Calculated properties

harmonic transition-state theory on optB88-vdW//rev-vdW-DF2 gives the H-elimination step cyclo[CCH2CH2CH(O)CHCH2CH2CH]* → cyclo[CCH(O)CH2CH2CCHCH2CH2]* + H* on an Rh(111) slab (remark: the same calculation in rev-vdW-DF2 missed its lab check on barriers) a log10 of the rate constant of the forward reaction in s⁻¹ at 200 °C of 11.5, a log10 of the rate constant of the forward reaction in s⁻¹ at 300 °C of 11.8, a log10 of the rate constant of the forward reaction in s⁻¹ at 400 °C of 12.0 and a log10(k_rev/s⁻¹) at 300 °C, per site at unit coverages of 7.9.
rev-vdW-DF2//r2SCAN+rVV10 gives the reaction O-H* + Hf(NMe2)4 → O-Hf(NMe2)3* + HNMe2 (Hf(NMe2)4 = tetrakis(dimethylamido)hafnium) at a full inhibitor layer of CF3COOH (bound by CF3COOH + OH* → C2O2F3* + H2O; 3.4 per nm²), less one molecule per cell, on a-SiO2 with a surface OH coverage of 4.1 per nm² (surface cell area 1.45 nm²) (remark: not checked against measurements; one patch of a glass that a learned potential made; the slab has a lower form) a reaction energy before product desorption, relative to the separated reactants of -1.35 eV and an energy of the separated products relative to the separated reactants of -1.02 eV.
DD-RSH-CAM predicts that an interstitial chromium atom (Cr_i) in 4H-SiC (remark: a lower state may be missing; less sure for a partly filled d or f shell; this method missed its lab check) has a charge-state transition level (3+/2+) referenced to the VBM of 0.80 eV, a charge-state transition level (3+/2+) under the CBM of 2.54 eV, a charge-state transition level (2+/+) referenced to the VBM of 1.50 eV, a charge-state transition level (2+/+) under the CBM of 1.84 eV, a charge-state transition level (+/0) referenced to the VBM of 2.86 eV and a charge-state transition level (+/0) under the CBM of 0.47 eV.
B2GP-PLYP-D3(BJ)//ωB97X-D3(BJ) gives the gas-phase dissociative electron attachment e⁻ + HfCl4(thf) → HfCl4⁻ + THF (thf: tetrahydrofuran) (remark: not checked against measurements) an E_th (thermochemical, 0 K) of 0.00 eV.
ωB97M-V//ωB97X-D3(BJ) predicts that gaseous ClNO2 (name: nitryl chloride) (remark: not checked against measurements; spin-contaminated) has a vertical electron detachment energy of the strongly stretched anion of 3.84 eV.
PBEsol + defect scattering theory gives a chlorine atom occupying an aluminum lattice site in niobium trialuminide [#139] (the 4d Al site, D022 structure) (remark: not checked against measurements; only the initial slope, as a whole at.% may add far less; may not be converged with the cell's size) an orientationally averaged specific residual resistivity (dilute limit) of 170 μΩ cm per at.%.
r2SCAN+rVV10 gives a surface Pd atom (bonded to 9 Pd, and to Cl and Mo of the adsorbate; 0.1 Å above the adsorbate-free surface's top heavy atom) beside the adsorbed product of the step MoO2Cl2 → MoO2Cl* + Cl* on clean Pd(111) surface (at a coverage of 0.95/nm²) (remark: the product may have lower forms) a length of the shortest palladium–palladium bond of 2.73 angstrom, a maximum bond distance r_max(Pd–Pd) of 2.84 angstrom, a bond length between surface Pd and adsorbate Cl of 2.60 angstrom and a bond length between surface Pd and adsorbate Mo of 2.78 angstrom.
r2SCAN+rVV10 gives a shorted capacitor of wurtzite Al0.75Y0.25N (0001) between N-ended TaN(111) electrodes (8 cation planes thick, ordered alloy with zigzag chains of the rarer cation, rock-salt TaN strained to fit the film, abrupt single-domain model, at the interface that the polarization points toward) (remark: not checked against measurements; the electrode is strained by up to 7.8%; an electrode reconstructed) an areal number density of film Al to electrode N contacts of 8.1 per nm², a minimum d(Al–N) across the interface (film Al, electrode N) of 1.90 angstrom, an average length of interfacial contacts between Al atoms of the film and N atoms of the electrode of 1.92 angstrom, an areal number density of film Y to electrode N contacts of 2.7 per nm², a minimum d(Y–N) across the interface (film Y, electrode N) of 2.24 angstrom and an average length of interfacial contacts between Y atoms of the film and N atoms of the electrode of 2.24 angstrom.
r2SCAN with half a core hole gives an O atom (neighbours In at 2.07 Å (which has 4 O), In at 2.11 Å (5 O), In at 2.16 Å (6 O); 2.58 Å from the defect) at an O vacancy (charge 0; the missing O was bonded to 3 In; nearest metals In at 1.7 Å, In at 2.1 Å, In at 2.3 Å, In at 3.3 Å and In at 4.0 Å) in In2O3 in the amorphous state (broadening of 1 eV, energy axis shifted so the ZnO peak matches experiment) (remark: such values missed their lab check; a learned potential made the glass; the structure isn't a minimum in HSE06; it may ionize in a larger cell) an oxygen K-edge XAS onset (0.25 Mb cross-section threshold) of 530.65 eV, an intensity-weighted mean energy of the O K-edge absorption (528–548 eV) of 538.10 eV, an O K-edge XAS peak position (1st of 3 peaks) of 533.2 eV, an energy of the 2nd of 3 peaks in the O K-edge XANES of 537.7 eV and a hν at O K-edge XAS peak 3 of 3 of 539.9 eV.
rev-vdW-DF2//r2SCAN+rVV10 gives the removal of one surface atom as SH(g) on MoS2 nanosheet one layer thick, carrying 2.9 H adatoms per square nanometre (1.40 nm² supercell) (remark: not checked against measurements; an upper bound) a removal energy at the easiest site found, with any ligands taken from the surface of -0.14 eV.
r2SCAN+rVV10 on rev-vdW-DF2 geometries predicts that an ordered monolayer of the alcohol C8H18O (R-OH → RO* + H*, R = octyl, H* on a surface anion) on bare (0001)-oriented α-Al2O3 substrate (remark: this kind of calculation missed its lab check; at one density or more, protons moved, so the layer isn't quite the equation's product; at one density or more, a surface atom has sunk, which raises the work function, and another form may be as low) has a surface coverage that minimizes the energy per molecule (out of 2.56, 3.41 and 5.11) of 3.41 molecules/nm².
PBEsol on r2SCAN+rVV10 geometries predicts that a free-standing (110) film of 4 cation layers cut from rutile (P42/mnm) TiO2 (2×1 cell, with 4 H2O taken up on each face per 38 Å² cell) (remark: not checked against measurements; these methods wrongly put other TiO2 phases below rutile) has a 0 K formation energy E_f relative to bulk rutile (P42/mnm) and H2O(g) of -250.0 meV per cation.
ωB97M-V//ωB97X-D3(BJ) gives gaseous Pt(CO)2(NH3) (name: amminedicarbonylplatinum) an energy change on structural relaxation of the cation after vertical ionization of -1.13 eV.
optB88-vdW on rev-vdW-DF2 geometries predicts that an ordered monolayer of the sulfonic acid C4H10O3S (R-SO3H → RSO3* + ½ H2, R = butyl) on bare W(110) surface (4.72 molecules per square nanometre, with 1 in the computational cell) (remark: not checked against measurements) has a ΔE_rxn per molecule (vs uncoated surface + gas, negative if favourable) of -2.96 eV.
DFT-r2SCAN predicts that an O atom (bonded to 2 Ga and 1 Zn; 2.71 Å from the defect) at interstitial H (charge -1; as H on metal; nearest metals Zn at 1.7 Å, Zn at 1.9 Å, Ga at 2.4 Å, Ga at 3.2 Å and Zn at 3.3 Å) in amorphous Ga-Zn oxide (Ga:Zn = 1:1) (remark: not checked against measurements; a learned potential made the glass; usually not the lowest form at this charge; without the cell's charged background, about 0.2 eV higher per unit of positive charge; with the core hole its sign may differ) has an initial-state oxygen 1s core-electron binding energy minus its mean value in the film without defects of 0.08 eV and an O 1s BE shift (initial state only, same atom, defective minus pristine) of -0.03 eV.
B2GP-PLYP-D3(BJ)//ωB97X-D3(BJ) predicts that dissociative electron attachment to gas-phase SnCl2I2 yielding SnClI2⁻ + Cl (remark: not checked against measurements) has an E_th (thermochemical, 0 K) of -0.58 eV.
DFT (LDA) predicts that AlN in the NaCl (B1) structure containing 16.7% gallium on the metal sites (stress-free, Al40Ga8N48 SQS supercell, one configuration) (remark: the same calculation in r2SCAN+rVV10 missed its lab check) has an energy difference from the wurtzite phase, E − E_wurtzite of 333.9 meV per formula unit.
ωB97M-V//ωB97X-D3(BJ) gives the gas-phase dissociative ionization e⁻ + Ir(EtCp)(CO)2 → Ir(CO)2 + EtCp⁺ + 2 e⁻ (remark: not checked against measurements; a ground state's spin is unsure) an E_th (thermochemical, 0 K) of 11.97 eV.
PBEsol on HSE06 geometries gives a monovacancy neighboring aluminum on a lattice site (V_Si–Al_Si) in Si (charge -2, spin 1/2, about C2h symmetry, nucleus: Al with 6 Si at 2.70 to 2.74 Å, part of the defect, 2.73 Å from the atom with the most spin) (remark: the isotropic part lacks core polarization) a ²⁷Al isotropic hyperfine coupling constant of -22.6 MHz and a ²⁷Al dipolar hyperfine coupling b (A_∥ = a_iso + 2b) of -0.05 MHz.
r2SCAN-D4//ωB97X-D3(BJ) predicts that the gas-phase dissociative electron attachment e⁻ + Co(CO)(NO)(N2) → Co(NO)(N2)⁻ + CO (remark: not checked against measurements) has an E_th (thermochemical, 0 K) of 0.42 eV.
r2SCAN+rVV10 with PBEsol's Born charges and ε∞ predicts that Ruddlesden–Popper Sr3Sn2O7 [Cmc21, #36] (remark: not checked against measurements) has a static ε_r (at 0 K) of 15.8.
PBEsol+SOC + Landauer transport gives the Σ41 (910)[001] symmetric tilt grain boundary in bcc Ta (remark: the same calculation in r2SCAN missed its lab check; a lower structure may exist) a specific resistance (resistance × area) of 0.377 fΩ m², an average reflection probability R of 40.6 % and a Landauer conductance divided by cross-sectional area of 1.076 ×10¹⁵ S/m².
DLPNO-CCSD(T)/CBS//B3LYP-D4 plus ωB97M-V/SMD solvation predicts that the rupture of the Si–N linkage of Si(OH)2F–NHSiH3 (a molecular model of silicon nitride) on reaction with the F⁻ ion in water (with 3 extra explicit water molecules and 1 M etchant, via an associative route) (remark: this method missed its lab check) has a Gibbs energy change ΔG for forming the prereaction complex from the separated reactants at 25 °C of 18.1 kJ mol⁻¹, a Gibbs free energy change at 25 °C from the separated reactants to transition state 1 (Si-F bond-forming step) of 28.0 kJ mol⁻¹, a G(first intermediate, adduct) − G(separated reactants) at 25 °C of 0.2 kJ mol⁻¹, a Gibbs free energy of the second transition state (H transfer) relative to the separated reactants at 25 °C of 62.0 kJ mol⁻¹, a ΔG(separated reactants → adduct Int2) at 25 °C of 54.6 kJ mol⁻¹ and a Gibbs free energy of the third intermediate (adduct) relative to the separated reactants at 25 °C of 33.4 kJ mol⁻¹.
RPBE//rev-vdW-DF2 gives MoCl(ads) on Si-precovered Mo(321) with an Si areal density of 16.2 × 10^14 cm⁻² (supercell area of 1.11 nm²) (remark: the same calculation in rev-vdW-DF2 missed its lab check on clean surfaces; an adsorbed state may be short-lived) a change in adsorbate binding energy from the clean surface (positive = weakened, negative = strengthened) of 0.28 eV.
DFT-r2SCAN predicts that a selenium atom occupying an oxygen lattice site (Se_O) in m-HfO2 (O site, CN = 3 (Hf), d_avg = 2.08 Å, M = 1 μB (q = +1), 0 μB (q = 0)) (remark: it has rearranged away from the named sites; one charge is never the lowest (negative U); from an extrapolated curve; such barriers missed their lab check, and real ones can be far lower) has a classical electron-capture energy barrier from the crossing of the configuration-coordinate curves, initial charge +1 of 0.92 eV.
DFT-r2SCAN gives an In atom (neighbours O at 2.03, 2.11, 2.13 and 2.18 Å; nearest metal In at 3.23 Å; 2.34 Å from the defect) at an O vacancy (charge +1; the missing O was bonded to 3 In; nearest metals In at 2.0 Å, In at 2.0 Å, In at 2.3 Å, Zn at 3.4 Å and Zn at 3.5 Å) in a-InZnO (In:Zn = 5:1) (remark: not checked against measurements; a learned potential made the glass; it may ionize in a larger cell; this method's Ga and In couplings were 30 to 70% too small in two measured radicals; the isotropic part lacks core polarization; this form is never the stable one in HSE06) an isotropic hyperfine parameter a for In-115 of 425 MHz, a principal hyperfine parameter A_ii of ¹¹⁵In (smallest in magnitude) of 416 MHz, a second-strongest principal hyperfine coupling to the indium-115 nucleus of 418 MHz and a largest-magnitude eigenvalue of the In-115 hyperfine matrix of 441 MHz.
HSE06 on r2SCAN geometries predicts that a Ga atom (bonded to 5 O; 2.96 Å from the defect) at an O vacancy (charge 0; the missing O was bonded to 2 In and 1 Ga; nearest metals Ga at 1.6 Å, In at 2.0 Å, In at 2.2 Å, Ga at 3.0 Å and In at 3.5 Å) in amorphous In-Ga oxide (In:Ga = 3:1) (remark: such values missed their lab check; a learned potential made the glass) has a nuclear quadrupole coupling constant C_Q of ⁷¹Ga of 12.2 MHz.
TASK gives L21 ScNi2Ga (remark: not checked against measurements) an areal ballistic conductance for transport normal to the (001) plane of 0.758 ×10¹⁵ S/m², an areal ballistic conductance for transport normal to the (110) plane of 0.864 ×10¹⁵ S/m², an areal ballistic conductance for transport normal to the (111) plane of 0.933 ×10¹⁵ S/m² and a direction-averaged specific Sharvin conductance of 0.859 ×10¹⁵ S/m².
RPBE//rev-vdW-DF2 gives the reaction MoNCl3* + H* → MoNCl2* + HCl* on Mo/N-terminated β-Mo2N(001) (remark: this method puts whole depositions too far uphill) an energy of reaction with all species adsorbed separately of 1.91 eV.
r2SCAN+rVV10 predicts that Zn and Hf co-doped wurtzite GaN (16.7% and 16.7% of cation sites, respectively) ((0001) film, 0% epitaxial strain, one Ga32Zn8Hf8N48 SQS supercell) has an average Z*_Born(Ga) for directions perpendicular to c of 2.71 e, a mean Born effective charge of gallium parallel to the c axis of 2.83 e, an average Z*_Born(Zn) for directions perpendicular to c of 1.92 e, a mean Born effective charge of zinc parallel to the c axis of 2.04 e, an average Z*_Born(Hf) for directions perpendicular to c of 3.58 e and a mean Born effective charge of hafnium parallel to the c axis of 4.07 e.
r2SCAN + defect scattering theory gives a zinc atom occupying an aluminum lattice site (Zn_Al) in CuAl2 [I4/mcm, #140] (remark: not checked against measurements) an orientationally averaged specific residual resistivity (dilute limit) of 0.798 μΩ cm per at.%, a specific residual resistivity along the a axis (dilute limit) of 0.833 μΩ cm per at.% and an out-of-plane (c-axis) residual resistivity per at.%, dilute limit of 0.727 μΩ cm per at.%.
DFT-r2SCAN predicts that polar orthorhombic (Pca21) ZrO2 with Y on 6.25% of the cation sites and compensating vacancies on 1.56% of the O sites, with the dopants filling adjacent cation planes in turn, normal to the polar phase's c axis (stress-free, Zr30Y2O63 cell, uniform polarization reversal with the polar and spacer layers swapping roles) (remark: not checked against measurements) has an energy barrier for polarization reversal of 28.9 meV per formula unit, a ΔE between final and initial polarization states, E_final − E_initial, with dopants kept on their original sites of 13.4 meV per formula unit and a switched charge density along c divided by two (P_s) of 43.8 μC/cm².